Within r2SCAN+rVV10 with HSE06 band edges, Pm-3m ZrRu(110) on P-4m2 AlGaAs2(112) [zincblende (110)] (remark: this method failed a lab check: a barrier's change between two metals on one substrate) is found to have an n-type barrier height of 0.71 eV and a p-type barrier height of 1.04 eV.
cadmium tin arsenide (110) contacted by zirconium silicon selenide (001) was studied in r2SCAN+rVV10 with HSE06 band edges (remark: this method failed a lab check: a barrier's change between two metals on one substrate), where its n-type barrier height equals -0.09 eV and its p-type barrier height equals 0.28 eV.